DFT results

[HISS] an O vacancy with added S near the interface of amorphous Al2O3 on amorphous InGaZn4O7, 0.1 Å into the amorphous Al2O3 from interface 1 (remark: one site in one model; a metastable level in HSE06; the glass itself may hold the carrier; the defect moves or rebonds away from this site; its depth differs with its charge; the same calculation in HSE06 missed its lab check): (+3/+2) charge transition level above the a-InGaZn₄O₇ VBM = 0.57 eV, (+2/+1) charge transition level above the a-InGaZn₄O₇ VBM = 2.73 eV
[TASK] S-decorated O vacancy near the interface of amorphous HfO₂ on amorphous InGaZn₄O₇, d_int = 0.6 Å (in a-InGaZn₄O₇, from interface #1) (remark: one site in one model; a metastable level in HSE06; the glass itself may hold the carrier; the same calculation in HSE06 missed its lab check): (+1/0) charge transition level above the a-InGaZn₄O₇ VBM = 0.01 eV